{"compound": "HfTi2N3", "space_group": "C2/m", "system": "+1.5% biaxial strain in the (001) plane", "method": "PBEsol", "volume [Å³/atom]": 10}
{"compound": "PtSSe", "system": "sheet", "method": "PBEsol", "lattice constant a [Å]": 3.612, "lattice constant b [Å]": 6.263, "mean distance to the nearest neighbour [Å]": 2.414, "height between the outermost atoms [Å]": 2.611}
{"compound": "TaWMo3As5", "space_group": "P3m1", "method": "PBEsol", "energy of formation [eV/atom]": -0.3}
{"compound": "Pb2SSe", "space_group": "P4mm", "method": "rev-vdW-DF2", "volume [Å³/atom]": 28}
{"compound": "AlP", "space_group": "Pa-3", "system": "on the lattice of AlAs", "method": "PBEsol", "Poisson's ratio (Hill average)": 0.147, "longitudinal speed of sound in a polycrystal [km/s]": 6.914, "transverse speed of sound in a polycrystal [km/s]": 4.448, "elastic Debye temperature [K]": 527.5, "expt.": "unstrained AlP (F-43m): Debye temperature 687 K (300 K)"}
{"compound": "CoNiSi4", "space_group": "C2/m", "method": "PBE", "volume [Å³/atom]": 13}
{"compound": "cubic Laves phase Au2Pb", "method": "SevenNet-0 (machine-learned potential)", "remark": "without LO-TO splitting", "top optical phonon [cm-1]": 148}
{"compound": "SnGe", "space_group": "R-3m", "system": "+3% biaxial strain in the (0001) plane", "method": "PET-MAD-S 1.6 (machine-learned potential)", "volume [Å³/atom]": 31}
{"compound": "Sr2ZrRuO6", "space_group": "C2/m", "system": "-1.6% uniaxial strain along [001]", "method": "SevenNet-0 (machine-learned potential)", "volume [Å³/atom]": 13}
{"compound": "SrInVO4", "space_group": "Pnma", "method": "r2SCAN", "computed gap between filled and empty bands at the mesh's k-points, which can be wider than the band gap (0 if under 0.1 eV) [eV]": 0.00}
{"compound": "Li2VBiO6", "space_group": "R3", "system": "on the lattice of Li2NbBiO6", "method": "B3LYP", "computed band gap [eV]": 2.7}
{"compound": "GaAl2P3", "space_group": "I-4m2", "system": "-1% biaxial strain in the (100) plane", "method": "rSCAN", "volume [Å³/atom]": 20}